crystal, case, theory, remark, result
monoclinic (P21/c) Hf0.5Zr0.5O2 with Al on 12.5% and Ce on 6.25% of cation sites and compensating vacancies on 3.12% of O sites, "relaxed lattice parameters and positions (zero stress), one Hf13Zr13Al4Ce2O62 SQS, no configurational averaging", LDA, -, average low-frequency dielectric constant at constant strain 19.5; smallest eigenvalue of the static εr tensor at zero strain change 16.5; intermediate principal value of the clamped static dielectric tensor 19.4; largest principal static dielectric constant at fixed strain 22.4
polar orthorhombic (Pca21) Hf0.5Zr0.5O2 with Mn on 9.38% of the cation sites and compensating vacancies on 4.69% of the O sites, "stress-free, one quasi-random Zr15Hf14Mn3O61 cell", HSE06, -, "average low-frequency dielectric constant at constant strain 24.5; clamped static relative permittivity along a (long axis) 20.5; constant-strain static dielectric constant, b-axis component 24.6; κ along the polar axis c (static, fixed strain) 28.5"
Sc/W co-doped tetragonal HfO2 (P42/nmc) with 6.25% Sc and 3.12% W on the cation sites, "relaxed lattice parameters and positions (zero stress), one Hf29Sc2WO64 SQS, no configurational averaging", LDA, the same calculation in r2SCAN+rVV10 missed its lab check; linear only in small fields; functionals disagree widely, average low-frequency dielectric constant at constant strain 57.8; smallest eigenvalue of the static εr tensor at zero strain change 19.7; intermediate principal value of the clamped static dielectric tensor 61.4; largest principal static dielectric constant at fixed strain 92.2
"Gd,Ge-codoped polar orthorhombic (Pca2_1) ZrO2 with Gd on 12.5% and Ge on 6.25% of the cation sites and compensating vacancies on 3.12% of the O sites", "relaxed lattice parameters and positions (zero stress), one Zr26Gd4Ge2O62 SQS, no configurational averaging", HSE06, the polar phase is strongly distorted, "average low-frequency dielectric constant at constant strain 31.1; clamped static relative permittivity along a (long axis) 21.7; constant-strain static dielectric constant, b-axis component 28.3; κ along the polar axis c (static, fixed strain) 43.4"
polar Pca2₁ phase of ZrO2 with 12.5 cat.% In and 12.5 cat.% Ta, "relaxed lattice parameters and positions (zero stress), one Zr24In4Ta4O64 SQS, no configurational averaging", r2SCAN, -, "average low-frequency dielectric constant at constant strain 26.3; clamped static relative permittivity along a (long axis) 21.9; constant-strain static dielectric constant, b-axis component 28.7; κ along the polar axis c (static, fixed strain) 28.2"
Sn-alloyed anatase TiO2 with 7 Sn on the Ti sublattice per 8 formula units, "single quasi-random structure, sp. gr. P-42m, a ≤ b (ideal anatase axes), single domain at 0 K, cell fixed at its stress-free shape and volume", PBEsol, the same calculation in r2SCAN+rVV10 missed its lab check, mean static relative permittivity 11.8; static κ along the a axis 12.9; static dielectric constant along b 12.9; zero-frequency relative permittivity for E ∥ c 9.69
"Zn-doped, O-deficient tetragonal Hf0.5Zr0.5O2 (P42/nmc) with Zn on 3.12% of cation sites and compensating vacancies on 1.56% of O sites", "on a (111) polar-phase template at -2% epitaxial strain, in its own energetically favored orientation, one Zr16Hf15ZnO63 quasirandom configuration", LDA, "the same calculation in r2SCAN+rVV10 missed its lab check; the tetragonal cell is distorted, and is tetragonal only on average", "average low-frequency dielectric constant at constant strain 33.6; clamped out-of-plane static dielectric constant, with the fourfold axis tilted about 55° from the normal 39.6; smallest eigenvalue of the static εr tensor at zero strain change 19.3; intermediate principal value of the clamped static dielectric tensor 34.8; largest principal static dielectric constant at fixed strain 46.7"
8-formula-unit anatase TiO2 cell containing 1 Dy_Ti and 1 F_O, "minimum-energy arrangement among those tried, cell and ions relaxed to zero stress, Cm, a ≤ b along the undistorted anatase axes, single-domain state, fixed cell, 0 K", LDA, "the same calculation in r2SCAN+rVV10 missed its lab check; the anatase cell is probably only metastable; functionals disagree over twofold along one direction; the cell is polar, so this may be a frozen ferroelectric's response", mean static relative permittivity 47.0; static κ along the a axis 35.0; static dielectric constant along b 83.0; zero-frequency relative permittivity for E ∥ c 23.1